[r2SCAN with HSE06 band edges] Ca2TiO4 (space group Pnma, No. 62), calcium-on-titanium antisite (remark: further charges may be stable): emission FWHM at 300 K for electron capture in charge state -1 = 0.60 eV
[r2SCAN with HSE06 band edges] Na2BeSiO4 (space group P21/c, No. 14), oxygen-site nitrogen, site 4e at 0.44 0.17 0.93 (remark: further charges may be stable): emission FWHM at 300 K for electron capture in charge state 0 = 0.87 eV